orthorhombic CsCuThS3 in Cmcm by r2SCAN meta-GGA -> volumetric mass density 5.18 g/cm3, decomposition energy (negative if stable) -87 meV atom⁻¹, cohesive energy 4.95 eV per atom
CuNb2Se4 in P3m1 by r2SCAN+rVV10 -> volumetric mass density 6.61 g/cm3, decomposition energy (negative if stable) 34 meV atom⁻¹, cohesive energy 4.92 eV per atom, DOS at EF 0.42 per eV per atom
Be2H(NH2)Br2 in C2 by r2SCAN+rVV10 -> volumetric mass density 2.86 g/cm3, decomposition energy (negative if stable) 41 meV atom⁻¹, cohesive energy 3.57 eV per atom
orthorhombic CdFeF4 in Cmmm by r2SCAN+U -> volumetric mass density 4.94 g/cm3, decomposition energy (negative if stable) 32 meV atom⁻¹
Ti2Be2CN2 in R-3m by r2SCAN meta-GGA -> volumetric mass density 4.35 g/cm3, decomposition energy (negative if stable) 70 meV atom⁻¹, cohesive energy 6.11 eV per atom, DOS at EF 0.25 per eV per atom
CsCl-type RuAl by GGA-PBE -> volumetric mass density 7.85 g/cm3, decomposition energy (negative if stable) -73 meV atom⁻¹, cohesive energy 5.73 eV per atom, DOS at EF 0.83 per eV per atom [experiment: density 7.87 g/cm³ (CsCl type (B2), theoretical density)]
monoclinic NiRuSb6 in C2/m by r2SCAN meta-GGA -> volumetric mass density 7.52 g/cm3, decomposition energy (negative if stable) -32 meV atom⁻¹, cohesive energy 3.49 eV per atom, DOS at EF 0.01 per eV per atom
monoclinic Mg2(OH)3Cl in Pm by rev-vdW-DF2 -> volumetric mass density 2.27 g/cm3
orthorhombic TaFeGe in Amm2 by r2SCAN meta-GGA -> volumetric mass density 11.85 g/cm3, decomposition energy (negative if stable) 10 meV atom⁻¹, cohesive energy 5.76 eV per atom, DOS at EF 0.50 per eV per atom
orthorhombic Pb2CdF6 in Immm by r2SCAN meta-GGA -> volumetric mass density 7.49 g/cm3, decomposition energy (negative if stable) 13 meV atom⁻¹, cohesive energy 3.85 eV per atom
KSnAs in P63mc by r2SCAN+rVV10 -> volumetric mass density 4.16 g/cm3, decomposition energy (negative if stable) -36 meV atom⁻¹, cohesive energy 2.99 eV per atom
triclinic NbIBr3 in P-1 by r2SCAN+rVV10 -> volumetric mass density 4.96 g/cm3, decomposition energy (negative if stable) 27 meV atom⁻¹, cohesive energy 3.45 eV per atom
monoclinic BaReO3Cl3 in P21 by r2SCAN meta-GGA -> volumetric mass density 4.39 g/cm3, decomposition energy (negative if stable) 34 meV atom⁻¹, cohesive energy 4.74 eV per atom
hexagonal Th5Ge3B in P63/mcm by r2SCAN meta-GGA -> volumetric mass density 10.10 g/cm3, decomposition energy (negative if stable) 74 meV atom⁻¹, cohesive energy 5.92 eV per atom, DOS at EF 0.78 per eV per atom
tetragonal Li5Yb2SnBi2 in I4mm by r2SCAN+rVV10 -> volumetric mass density 6.88 g/cm3, cohesive energy 2.81 eV per atom, DOS at EF 0.861 per eV per atom
cubic Ba2InTaO6 in Fm-3m by r2SCAN meta-GGA -> volumetric mass density 7.73 g/cm3, decomposition energy (negative if stable) -87 meV atom⁻¹, cohesive energy 6.13 eV per atom
LiH4BO4 in I-4 by r2SCAN meta-GGA -> volumetric mass density 1.86 g/cm3, decomposition energy (negative if stable) 45 meV atom⁻¹, cohesive energy 4.44 eV per atom [experiment: LiH4BO4 (orthorhombic, Pbca): density 1.825 g/cm³]
triclinic K2SnSe3 in P-1 by r2SCAN meta-GGA -> volumetric mass density 3.55 g/cm3, decomposition energy (negative if stable) -9 meV atom⁻¹, cohesive energy 3.14 eV per atom [experiment: density 3.53 g/cm³ (triclinic, single crystal, calculated from X-ray cell)]
orthorhombic RbPaN2 in Imma, no spin by r2SCAN meta-GGA -> volumetric mass density 6.77 g/cm3, cohesive energy 5.35 eV per atom
hexagonal SrRh3Pb2 in P6/mmm by r2SCAN meta-GGA -> volumetric mass density 10.19 g/cm3, cohesive energy 4.25 eV per atom, DOS at EF 0.47 per eV per atom
monoclinic Ba4Zn2Fe2O9 in C2 by r2SCAN meta-GGA -> volumetric mass density 5.87 g/cm3, decomposition energy (negative if stable) 35 meV atom⁻¹, cohesive energy 4.97 eV per atom
monoclinic Er2RhGe2 in C2/m by GGA-PBE -> volumetric mass density 9.53 g/cm3, decomposition energy (negative if stable) -4 meV atom⁻¹, DOS at EF 0.45 per eV per atom
KSi2O4(OH) in P212121 by r2SCAN+rVV10 -> volumetric mass density 2.48 g/cm3, decomposition energy (negative if stable) -5 meV atom⁻¹, cohesive energy 5.63 eV per atom [experiment: KSi2O4(OH) (phase not stated): density 2.417 g/cm³ (288 K)]
rhombohedral Fe2Mo3O8 in R3m by r2SCAN+U -> volumetric mass density 5.78 g/cm3, decomposition energy (negative if stable) 192 meV atom⁻¹ [experiment: Fe2Mo3O8 (kamiokite, P63mc): density 6.02 g/cm³ (X-ray density from cell)]
orthorhombic Mo2NiB2 by r2SCAN meta-GGA -> volumetric mass density 8.85 g/cm3, decomposition energy (negative if stable) -24 meV atom⁻¹, cohesive energy 6.16 eV per atom, DOS at EF 0.35 per eV per atom [experiment: density 8.4 g/cm³]
FeGaReO6 in P-421m by r2SCAN+rVV10 -> volumetric mass density 7.32 g/cm3, cohesive energy 5.49 eV per atom
PaMn2P2 in Pnma by GGA-PBE -> volumetric mass density 8.63 g/cm3, decomposition energy (negative if stable) 73 meV atom⁻¹, cohesive energy 5.16 eV per atom, DOS at EF 0.80 per eV per atom
rhombohedral TlErS2 in R-3m by GGA-PBE -> volumetric mass density 6.94 g/cm3, decomposition energy (negative if stable) -58 meV atom⁻¹ [experiment: density 6.9 g/cm³ (alpha-NaFeO2 type)]
triclinic AgMnF6 in P-1 by GGA-PBE -> volumetric mass density 4.10 g/cm3, decomposition energy (negative if stable) -50 meV atom⁻¹, cohesive energy 3.57 eV per atom
Ta3O7F in Cmm2 by GGA-PBEsol -> volumetric mass density 8.45 g/cm3
RbTlAg2I6 in P1 by r2SCAN+rVV10 -> volumetric mass density 5.25 g/cm3, decomposition energy (negative if stable) 57 meV atom⁻¹, cohesive energy 2.39 eV per atom
Rh2Ge in Pnma by GGA-PBE -> volumetric mass density 10.82 g/cm3, decomposition energy (negative if stable) -42 meV atom⁻¹, cohesive energy 5.51 eV per atom, DOS at EF 0.89 per eV per atom [experiment: density 11.2 g/cm³ (theoretical)]